First-principles data

LAK on r²SCAN geometries gives an O atom (bonded to 2 In and 1 Zn; 3.81 Å from the defect) at an O vacancy holding two H (charge +2; as one H on metal and a hydroxyl; the missing O was bonded to 2 In, 1 Ga and 1 Zn; nearest metals Ga at 1.9 Å, In at 2.2 Å, In at 2.6 Å, Zn at 2.6 Å and Zn at 3.5 Å) in amorphous InGaZnO4 of low density (4.75 g/cm³) (remark: such values missed their lab check; a learned potential made the glass) a ¹⁷O C_Q of 4.64 MHz.